Simulation summary

At the HSE06 on r2SCAN geometries level, an O atom (bonded to 2 Ga and 1 Zn; 3.11 Å from the defect) at an O vacancy with one H 4.1 Å away (charge -1; as H on metal; the missing O was bonded to 2 Ga and 1 Zn; the metals nearest to the vacant site are Zn at 1.3 Å, Ga at 1.4 Å, Ga at 2.5 Å, Ga at 3.3 Å and Ga at 3.7 Å) in amorphous Ga-Zn oxide (Ga:Zn = 2:1) (remark: such values missed their lab check; a learned potential made the glass; metals trap two of the electrons; includes a lasting rearrangement of the glass) shows a NQCC C_Q for ¹⁷O of 5.60 MHz.
According to r²SCAN, an O atom (bonded to 3 Ga; 3.61 Å from the defect) at interstitial H (charge -1; as H on metal; nearest metals Ga at 1.6 Å, Ga at 2.3 Å, Ga at 2.4 Å, Ga at 2.9 Å and In at 3.2 Å) in amorphous In-Ga oxide (In:Ga = 1:5) (remark: such values missed their lab check; a learned potential made the glass; usually not the lowest form at this charge) has a NQCC C_Q for ¹⁷O of 6.33 MHz and an electric-field-gradient (EFG) asymmetry η of 0.17.
According to r2SCAN with semicore states, an O atom (bonded to 1 In and 2 Ga at 1.84 to 2.13 Å) in amorphous In-Ga-O with In:Ga = 1:2 (defect-free, quenched sample 3) (remark: such values missed their lab check; a learned potential made the glass) has a NQCC C_Q for ¹⁷O of 5.55 MHz.
At the LAK on r2SCAN geometries level, an O atom (bonded to 1 Ga and 3 Zn; to 1 Ga and 2 Zn without the defect; 2.49 Å from the defect) at interstitial H (charge -1; as H on metal; nearest metals Zn at 1.7 Å, Ga at 1.7 Å, Ga at 2.7 Å, Zn at 2.8 Å and Zn at 3.1 Å) in amorphous Ga-Zn oxide (Ga:Zn = 1:2) (remark: such values missed their lab check; a learned potential made the glass; usually not the lowest form at this charge) shows a NQCC C_Q for ¹⁷O of 2.84 MHz.
At the HSE06 on r2SCAN geometries level, an O atom (bonded to 2 In and 2 Zn; 3.03 Å from the defect) at interstitial H (charge -1; as a hydroxyl; nearest metals Zn at 2.4 Å, Zn at 2.7 Å, Zn at 2.7 Å, In at 2.8 Å and In at 2.9 Å) in amorphous In-Zn-O with In:Zn = 2:1 (remark: such values missed their lab check; a learned potential made the glass; it may ionize in a larger cell; metals trap two of the electrons, and in HSE06 such forms are almost never as stable as charge +1; includes a lasting rearrangement of the glass) shows a NQCC C_Q for ¹⁷O of -3.29 MHz.
At the LAK on r2SCAN geometries level, an O atom (bonded to 1 In and 4 Zn; to 1 In and 3 Zn without the defect; 2.58 Å from the defect) at interstitial H (charge -1; as H on metal; nearest metals Zn at 1.6 Å, In at 1.8 Å, Zn at 2.4 Å, Zn at 2.9 Å and Zn at 3.1 Å) in amorphous In-Zn-O with In:Zn = 1:2 (remark: such values missed their lab check; a learned potential made the glass; usually not the lowest form at this charge) shows a NQCC C_Q for ¹⁷O of -1.23 MHz.
According to LAK on r2SCAN geometries, an O atom (bonded to 1 In, 1 Ga and 1 Zn; 2.68 Å from the defect) at an O vacancy with one H 2.4 Å away (charge -1; as H on metal; the missing O was bonded to 3 In and 1 Ga; the metals nearest to the vacant site are Ga at 1.4 Å, In at 1.9 Å, In at 2.1 Å, In at 2.5 Å and Ga at 3.4 Å) in amorphous InGaZnO₄ (remark: such values missed their lab check; a learned potential made the glass; it may ionize in a larger cell; metals trap two of the electrons, and in HSE06 such forms are almost never as stable as charge +1; the sign means little, as η is near 1) has a NQCC C_Q for ¹⁷O of 4.93 MHz.
At the HSE06 on r2SCAN geometries level, an O atom (bonded to 1 Ga and 3 Zn; 3.14 Å from the defect) at an O vacancy (charge +2; the missing O was bonded to 1 In, 1 Ga and 1 Zn; nearest metals Ga at 1.8 Å, Zn at 2.1 Å, In at 2.4 Å, Zn at 3.3 Å and In at 3.4 Å) in amorphous In-Ga-Zn oxide (In:Ga:Zn = 5:1:3) (remark: such values missed their lab check; a learned potential made the glass) shows a NQCC C_Q for ¹⁷O of -3.65 MHz.
At the LAK on r2SCAN geometries level, an O atom (bonded to 2 In, 1 Ga and 1 Zn at 1.86 to 2.23 Å) in amorphous In-Ga-Zn-O (In:Ga:Zn = 3:2:1) (defect-free, quenched sample 4) (remark: such values missed their lab check; a learned potential made the glass) shows a NQCC C_Q for ¹⁷O of -1.94 MHz.
According to HSE06 on r2SCAN geometries, an O atom (bonded to 1 In, 2 Ga and 1 Zn; 3.32 Å from the defect) at an O vacancy holding one H (charge -1; as H on metal; the missing O was bonded to 1 In and 2 Ga; nearest metals In at 1.7 Å, Ga at 1.9 Å, Ga at 1.9 Å, Ga at 3.2 Å and Ga at 3.6 Å) in amorphous In-Ga-Zn oxide (In:Ga:Zn = 1:4:1) (remark: such values missed their lab check; a learned potential made the glass; metals trap two of the electrons, and in HSE06 such forms are almost never as stable as charge +1) has a NQCC C_Q for ¹⁷O of -3.31 MHz.
According to r2SCAN with semicore states, an O atom (bonded to 1 In, 1 Ga and 1 Zn at 1.81 to 2.06 Å) in amorphous In-Ga-Zn-O (In:Ga:Zn = 1:2:1) (defect-free, quenched sample 6) (remark: such values missed their lab check; a learned potential made the glass; the sign means little, as η is near 1) has a NQCC C_Q for ¹⁷O of -4.91 MHz.
At the HSE06 on r2SCAN geometries level, an O atom (bonded to 2 Ga and 2 Zn; 3.09 Å from the defect) at interstitial H (charge +1; as a hydroxyl; nearest metals In at 2.5 Å, In at 2.6 Å, In at 2.8 Å, In at 2.9 Å and Ga at 3.1 Å) in amorphous In-Ga-Zn-O (In:Ga:Zn = 2:3:1) (remark: such values missed their lab check; a learned potential made the glass) shows a NQCC C_Q for ¹⁷O of 3.81 MHz.
At the HSE06 on r2SCAN geometries level, an O atom (bonded to 3 In and 1 Zn; 3.69 Å from the defect) at an O vacancy (charge +2; the missing O was bonded to 2 In and 1 Zn; nearest metals Zn at 2.2 Å, In at 2.3 Å, In at 2.4 Å, Zn at 2.7 Å and In at 3.0 Å) in amorphous In-Ga-Zn-O (In:Ga:Zn = 3:1:2) (remark: such values missed their lab check; a learned potential made the glass; includes a lasting rearrangement of the glass) shows a NQCC C_Q for ¹⁷O of -1.54 MHz.
According to HSE06 on r2SCAN geometries, an O atom (neighbours Ga at 1.80 Å (which has 4 O), Zn at 1.91 Å (4 O), Zn at 1.91 Å (4 O); 3.32 Å from the defect) at an O vacancy (charge +2; the missing O was bonded to 1 Ga and 2 Zn; nearest metals Zn at 2.5 Å, Zn at 2.5 Å, Ga at 2.8 Å, Ga at 3.1 Å and Ga at 3.4 Å) in amorphous Ga-Zn-O with Ga:Zn = 1:1 (remark: such values missed their lab check; a learned potential made the glass; includes a lasting rearrangement of the glass) has a NQCC C_Q for ¹⁷O of 5.20 MHz and an electric-field-gradient (EFG) asymmetry η of 0.51.
At the LAK on r2SCAN geometries level, an O atom (bonded to 4 Zn; 3.35 Å from the defect) at an O vacancy holding one H (charge -1; as H on metal; the missing O was bonded to 1 In, 1 Ga and 2 Zn; nearest metals Zn at 1.5 Å, Ga at 1.7 Å, Zn at 2.0 Å, In at 2.6 Å and Ga at 3.5 Å) in amorphous In-Ga-Zn-O (In:Ga:Zn = 1:3:6) (remark: such values missed their lab check; a learned potential made the glass; metals trap two of the electrons, and in HSE06 such forms are almost never as stable as charge +1) shows a NQCC C_Q for ¹⁷O of 1.52 MHz.
At the r²SCAN level, an O atom (bonded to 3 Ga; 3.02 Å from the defect) at an O vacancy with two H 2.7 and 4.2 Å away (charge +2; as one H on metal and a hydroxyl; the missing O was bonded to 3 Ga; the metals nearest to the vacant site are Ga at 2.0 Å, Ga at 2.1 Å, Ga at 2.4 Å, Ga at 2.8 Å and Ga at 3.4 Å) in amorphous Ga-Zn-O with Ga:Zn = 5:1 (remark: such values missed their lab check; a learned potential made the glass) shows a NQCC C_Q for ¹⁷O of 4.38 MHz and an electric-field-gradient (EFG) asymmetry η of 0.35.